First-principles data

compound, space group, case, functional, remark, result
α-cristobalite SiO₂(101) surface with 4.9 single silanol groups per nm², -, "band of the bend of OH bonded to Si (mixed with the Si-O stretch of OH bonded to Si; motion of the slab's own bonds; the lower in wavenumber of 2 such; 3 modes per cell) at the reacting site after the step B-O-H* + HfCl4 → B-O-HfCl3* + HCl (earlier: BCl3 binds at O-H and loses Cl as HCl, then H2O replaces the grafted group's Cl with OH, releasing HCl (twice)), in-plane cell area of 1.6 nm²", rev-vdW-DF2, not checked against measurements; the product may have lower forms, "infrared intensity (per cell, field normal to the surface) 200 km/mol"
cubic BN (boron nitride), "F4̄3m, #216", "W interstitial (Wᵢ), zero net charge", PBEsol (partly with r²SCAN force constants) + T-matrix, "not checked against measurements; from a small supercell, whose images affect the defect strongly", "lowest resonant phonon-scattering frequency (sharp or broad, from the scattering phase shifts) 4.8 THz"
Ga3AlP4, P-43m, "Co on Ga's site, an ordered alloy, in the growth that favours it most, with chemical potentials relative to the elements of -0.53 eV for Co and -0.54 eV for Ga", r²SCAN with HSE06 band edges, the defect may not keep this charge in a larger cell; an unsure finite-size correction; not checked against measurements, formation energy with Fermi level at valence band top (charge -3) 7.61 eV
intermediate in the gas-phase exchange of ligands between ScBr₃ and Ga(CH₃)₃ to give Sc(CH₃)Br₂ and Ga(CH₃)₂Br, -, "singlet state, after bond formation but before bond cleavage", PW6B95-D3(BJ)//ωB97X-D3(BJ), not checked against measurements, enthalpy at 298 K relative to the separated reactants -121.6 kJ/mol
amorphous oxide of In and Zn in the atomic ratio 1:5, -, "Zn atom (bonded to 4 O; 3.19 Å from the defect) at interstitial H (charge +1; as a hydroxyl; nearest metals Zn at 2.2 Å, Zn at 2.3 Å, Zn at 2.5 Å, Zn at 2.8 Å and Zn at 2.9 Å)", r2SCAN, "not checked against measurements; a learned potential made the glass; without the cell's charged background, about 0.2 eV higher per unit of positive charge; with the core hole its sign may differ", initial-state Zn 1s binding-energy shift (relative to its element's mean in the defect-free film) -0.20 eV; initial-state Zn 1s binding-energy shift (relative to the same atom without the defect) -0.05 eV
c-diindium trioxide, -, "Ir substituting for In (Ir_In), charge +2, spin 1, on the In site with 6 O at a mean 2.18 Å, about Ci symmetry, nucleus: In with 6 O at 2.10 to 2.37 Å, 3.37 Å from the atom with the most spin, mean of 2 alike", HSE06, the isotropic part lacks core polarization, isotropic ¹¹⁵In hyperfine coupling a 38.4 MHz; axial ¹¹⁵In hyperfine coupling b (A∥ = a + 2b) 4.03 MHz
product complex of the gas-phase abstraction Ru(C6H6)(chd) + O → Ru(cyclo[CH2CHCHCHCHCH])(C6H6) + OH, -, "triplet; chd: 1,3-cyclohexadiene", ωB97X-D3(BJ), -, C-H distance (bond that the reaction breaks) 4.02 Å; C-H Mayer bond order (bond that the reaction breaks) 0.00; O-H distance (bond that the reaction forms) 0.96 Å; O-H Mayer bond order (bond that the reaction forms) 0.97
baddeleyite-type hafnium(IV) oxide, -, "complex of Nb substituting for Hf and C substituting for O (Nb_Hf–C_O), charge +2, spin 1/2, on the O site with 3 Hf at a mean 2.08 Å, about C1 symmetry, nucleus: O with 1 C at 1.40 Å, 1 Nb at 2.19 Å and 2 Hf at 2.23 to 2.24 Å, 1.4 Å from the atom with the most spin", r²SCAN on HSE06 geometries, in a test radical the isotropic part was over 25% off the all-electron value, isotropic ¹⁷O hyperfine coupling a -20.4 MHz; axial ¹⁷O hyperfine coupling b (A∥ = a + 2b) -11.9 MHz
zincite (zinc monoxide), -, "complex of the Li interstitial and N substituting for O (Liᵢ–N_O), charge +1, spin 1/2, about Cs symmetry, nucleus: Zn with 3 O at 1.93 to 1.94 Å and 1 N at 2.18 Å, 2.18 Å from the atom with the most spin", r²SCAN on HSE06 geometries, the isotropic part lacks core polarization, isotropic ⁶⁷Zn hyperfine coupling a -24.5 MHz; axial ⁶⁷Zn hyperfine coupling b (A∥ = a + 2b) 9.07 MHz
O interstitial near the SiO₂/4H-SiC(11̄00) interface, -, "5.5 Å into the 4H-SiC from interface 2, bonded to 1 C + 1 Si at charge 0, bonded to 4 Si at charge -2, Fermi level at the VBM of 4H-SiC, against O2 molecules", HSE06, one site in one model; its depth differs with its charge; not checked against measurements, formation energy (charge -2) 6.32 eV
cubic Y2O3, Ia-3, "Hf on Y's site, on the Y site with 6 O neighbours at a mean 2.28 Å, net spin 1 μB at charge 0 and 0 μB at charge -1, in a metastable form at charge -1", HSE06, "a lower electronic state was found; such barriers missed their lab check, and real ones can be far lower", classical capture barrier from the configuration-coordinate curves (electron capture at charge 0) 0.18 eV; Marcus capture barrier (electron capture at charge 0) 0.17 eV
wurtzite gallium mononitride, "P6₃mc, #186", "complex of Mg substituting for Ga and Li substituting for Ga (Mg_Ga–Li_Ga), spin state with total moment 2 μB for defect charge +1 and 1 μB for defect charge 0", r2SCAN, "the same atoms are lower as another defect; the spin is unsure; such barriers missed their lab check, and real ones can be far lower", classical capture barrier from the configuration-coordinate curves (electron capture at charge +1) 0.58 eV
orthorhombic Si₂CN₄ (silicon carbodiimide nitride), "Aea2, #41", Ta substituting for C (Ta_C), DD-RSH-CAM, "spin-orbit coupling matters here, and is left out; less sure for a partly filled d or f shell; an unsure finite-size correction; the carriers may be the host's own; a charge may not be stable; this method missed its lab check", transition level above valence band (-3/-5) 7.05 eV; transition level below conduction band (-3/-5) 0.41 eV
gaseous Ru(CO)(tBu-dad), -, "name: carbonyl(1,4-di-tert-butyl-1,4-diazabutadiene)ruthenium", B2GP-PLYP-D3(BJ)//ωB97X-D3(BJ), not checked against measurements; a ground state's spin is unsure, vertical ionization energy 6.63 eV; adiabatic ionization energy (the cation is rearranged) 6.36 eV; vertical electron affinity 0.15 eV; adiabatic electron affinity 0.65 eV
"In-Ga-Zn oxide (amorphous, 4:1:1 metal atomic ratio)", -, "O atom (of a hydroxyl; neighbours In at 2.20 Å (which has 6 O), In at 2.21 Å (6 O), In at 2.38 Å (5 O); H at 0.967 Å; 0.97 Å from the defect) at interstitial H (charge +1; as a hydroxyl; nearest metals In at 2.6 Å, In at 2.7 Å, In at 2.7 Å, In at 3.0 Å and In at 3.1 Å)", r²SCAN with half a core hole, such values missed their lab check; a learned potential made the glass, shift of the onset of the O K-edge absorption (relative to the same atom without the defect) 2.31 eV; shift of the centroid of the O K-edge absorption (relative to the same atom without the defect) 1.47 eV
pristine tungsten (110) substrate, -, "N atom (bonded to 2 C and Zr, and to W of the surface; one of 3 alike) of intact adsorbed Zr(NMe2)4, at a coverage of 0.88/nm²", RPBE ΔSCF on r²SCAN+rVV10 geometries, "its lab check passed, but had no case like this; at best metastable, as a reacted form is lower", "core-level N 1s binding energy (from the Fermi level, calibrated to one measured line) 398.66 eV"
uncovered β-Ga₂O₃ (010) surface, -, "ordered monolayer of the alcohol C10H5F17O (R-OH → RO* + H*, R = 1H,1H,2H,2H-perfluorodecyl, H* on a surface anion), 1.46 molecules/nm², 1 per cell", rev-vdW-DF2, "not checked against measurements; the uncoated surface has a lower, rebuilt form; includes a rearrangement of the surface", "reaction energy per molecule (from the uncoated surface and the gas, negative if favourable) -3.10 eV; reaction energy per area (from the uncoated surface and the gas, negative if favourable) -4.5 eV/nm²"
(2×1) reconstruction of clean Si(001), -, "band of the antisymmetric Si-H stretch of SiH2 bonded to Cl and Ge (one mode per cell) at the reacting site after the step SiH3Cl(g) → SiH2Cl* + H* (at neighbouring atoms of two dimers in one row (bare Si and bare Ge)), in-plane cell area of 2.4 nm²", r²SCAN+rVV10, the product may have lower forms, mean length of the stretching bonds 1.481 Å; Cartesian force constant between the bond's two atoms (along the bond) 17.1 eV/Å²
"θ-CuAl₂(101), Al/Cu-terminated, covered by an atomic I adlayer", -, in-plane cell area 1.41 nm², rev-vdW-DF2, -, work function (4.3 per nm²) 4.58 eV; mean Bader charge per adsorbate (4.3 per nm²) -0.55 e; work function (5.0 per nm²) 4.64 eV; mean Bader charge per adsorbate (5.0 per nm²) -0.56 e; work function (6.4 per nm²) 4.66 eV; mean Bader charge per adsorbate (6.4 per nm²) -0.56 e
the reaction SiH3Cl* → SiH2Cl* + H* on Ni/Si-terminated NiSi(111) precovered with 1.9 acac per nm², -, "1.54 nm² cell, acac: acetylacetonate", optB88-vdW//rev-vdW-DF2, the same calculation in rev-vdW-DF2 missed its lab check on clean surfaces' barriers; getting through the layer probably has a higher barrier; the clean surface's cell may differ in width; the clean surface's value is doubtful; it binds differently on the clean surface, "energy of the transition state less that on the clean surface, both relative to the gas -0.13 eV"
Cu (copper), "Fm3̄m, #225", "ordered alloy with sulfur at a site fraction x = 1/16 on the copper sublattice, Cu₁₅S, no net charge, symmetry Im-3m, stretched along [110], other stresses zero", r2SCAN, -, "transverse strain (perpendicular to the load and to [001], at 10% tensile strain) 2.4 %"
"In-Ga-Zn oxide (amorphous, 1:2:1 metal atomic ratio)", -, "In atom (neighbours O at 2.11, 2.12, 2.14 and 2.18 Å; H at 1.98 Å; nearest metal Ga at 3.18 Å; 1.98 Å from the defect) at an O vacancy holding one H (charge 0; as H on metal; the missing O was bonded to 1 In, 1 Ga and 1 Zn; nearest metals Zn at 1.7 Å, Ga at 2.0 Å, In at 2.6 Å, Ga at 3.1 Å and Ga at 3.3 Å)", HSE06 on r²SCAN geometries, not checked against measurements; a learned potential made the glass; it may ionize in a larger cell; this method's Ga and In couplings were 30 to 70% too small in two measured radicals; the isotropic part lacks core polarization; this form is never the stable one in HSE06, isotropic ¹¹⁵In hyperfine coupling 1090 MHz; principal ¹¹⁵In hyperfine value (smallest in size) 1065 MHz; principal ¹¹⁵In hyperfine value (middle in size) 1067 MHz; principal ¹¹⁵In hyperfine value (largest in size) 1137 MHz
m-zirconium(IV) oxide, -, "complex of Si substituting for Zr and N substituting for O (Si_Zr–N_O), minimum-energy configuration at every charge state", HSE06, the supercell may bias an open shell's anisotropy; not checked against measurements, "slope of the formation energy with tensile biaxial strain in the (001) plane (charge +2, Fermi level at the valence band top) 70 meV/%; slope of the formation energy with tensile strain under uniaxial stress along [100] (charge +2, Fermi level at the valence band top) 61 meV/%"
"In-Ga-Zn oxide (amorphous, 1:1:4 metal atomic ratio)", -, "O atom (bonded to 1 Ga and 2 Zn; 3.09 Å from the defect) at interstitial H (charge -1; as H on metal; nearest metals Zn at 1.6 Å, Zn at 1.7 Å, Ga at 3.0 Å, Ga at 3.1 Å and Zn at 3.6 Å)", LAK on r²SCAN geometries, such values missed their lab check; a learned potential made the glass; usually not the lowest form at this charge, quadrupole coupling C_Q of ¹⁷O 4.13 MHz